DFT results

According to r2SCAN+rVV10, a surface Hf atom (bonded to 6 O, and to Cl of the adsorbate; 1.3 Å below the adsorbate-free surface's top heavy atom; one of 4 alike) beside the adsorbed product of the step ZrCl4 → ZrCl3* + Cl* on bare m-HfO2(-111) surface (θ = 0.76 nm⁻²) (remark: the product may have lower forms) has a shortest Hf–O bond of 2.05 angstrom, a distance from Hf to its farthest bonded O neighbor of 2.23 angstrom and a Hf–Cl(ads) bond length of 2.55 angstrom.